We ran rev-vdW-DF2 on HfTi2Ru [P4/mmm, No. 123] and found that its density of states within about 0.2 eV of the Fermi level is 1.072 states/eV per atom and its mean Fermi velocity is 3.121 10⁵ m/s.

When BaLu2Se3 [P-3m1, No. 164] is calculated with optB88-vdW, the lowest optical phonon at the zone centre (negative if imaginary) is 66.80 cm⁻¹.

When SrCaLi [P4/nmm, No. 129] is calculated with PET-MAD-S 1.6 (machine-learned potential), the lowest optical phonon at the zone centre (negative if imaginary) is 64.00 cm⁻¹.

We ran vdW-DF3-opt1 on Pd5CdSe [P4/mmm, No. 123] (lattice fixed to that of Pd5InSe) and found that its density of states within about 0.2 eV of the Fermi level is 0.302 states/eV per atom.

When Y3Ru2Ni [P4/mmm] (+2% biaxial strain in the (110) plane, other dimensions held) is calculated with HSE06, the density of states within about 0.2 eV of the Fermi level is 0.346 states/eV per atom, the energy relative to the unstrained cell is 11.45 meV/atom and the mean in-plane stress, positive in tension is 4.464 GPa.

When ZrNi2In3 [P6/mmm] is calculated with r²SCAN, the density is 8.334 g/cm³, the mean distance to the nearest neighbour is 2.706 Å, the lattice constant a is 5.575 Å, the lattice constant c is 4.093 Å and the mean distance from the In site to its 8 nearest neighbours is 2.696 Å.

When ordered Sn2.5Ge0.5C2 [I-4m2, No. 119] is calculated with r²SCAN, the volume is 18.2 Å³ per atom.

We ran HSE06 on LaIn2O4I [P4/mmm, No. 123] (remark: doubtful: the cell is unstable against strain in DFT) and found that its elastic constant C11 is 187.2 GPa, its elastic constant C12 is 73.76 GPa, its elastic constant C13 is 21.17 GPa, its elastic constant C33 is 78.14 GPa and its elastic constant C44 is -36.11 GPa.

We ran PET-OMat-S (machine-learned potential) on Li2HgCl3I [P1, No. 1] and found that its shear modulus (Hill average) is 6.24 GPa, its Young's modulus (Hill average) is 16.28 GPa, its Poisson's ratio (Hill average) is 0.306, its longitudinal speed of sound in a polycrystal is 2.480 km/s, its transverse speed of sound in a polycrystal is 1.312 km/s and its elastic Debye temperature is 141.6 K.

When Zn2Si2As3P [C2, No. 5] is calculated with r²SCAN, the mean electronic relative permittivity is 10.59 and the long-wavelength refractive index (mean over directions) is 3.254.

We ran HSE06 on MgH4O2I2 [C2/m, No. 12] and found that its calculated smallest direct gap is 5.078 eV.

When ScIrFeGa [F-43m, No. 216] is calculated with BEEF-vdW, the bulk modulus is 157 GPa.